compound	symmetry	system	functional	result	experiment
CdSnBi2	Fm-3m	at 1.5 GPa	HSEsol	calculated band gap 0.0 eV	-
Zr3S5Se	R3	-	r2SCAN+rVV10	density 4.048 g/cm³; mean distance to the nearest neighbour 2.578 Å; lattice constant a 6.396 Å; lattice constant c 17.82 Å; mean distance from the Zr site to its 6 nearest neighbours 2.587 Å	-
V2CoNi3	P4/mmm	-	LDA	magnetic moment 0.4 μB/atom	-
SiSn	I-4	+1.6% biaxial strain in the (001) plane	r2SCAN	calculated band gap 0.6 eV	-
GeC	P63/mmc	-3.6% uniaxial strain along [0001]	rev-vdW-DF2	energy relative to the unstrained cell 2.815 meV/atom; uniaxial stress, positive in tension -1.341 GPa	-
EuCo4As3	P4/mmm	on the lattice of EuCo4P3	PBEsol	density of states within about 0.2 eV of the Fermi level 0.571 states/eV per atom; spin polarisation near the Fermi level 12.12 %; largest spin moment on one atom 6.648 μB	-
CaSn2	R-3m	-	WC	formation energy -0.5 eV/atom	-
SrO	P63/mmc	+2% biaxial strain in the (11-20) plane	SCAN	onset of strong absorption (10 per μm) 4.133 eV; reflectance at 589 nm 10.82 %; refractive index at 589 nm 1.980; extinction coefficient at 589 nm 0.000; refractive index at 193 nm 1.712; extinction coefficient at 193 nm 0.768	unstrained SrO (Fm-3m): refractive index 1.87 (at 589.3 nm, 293 K)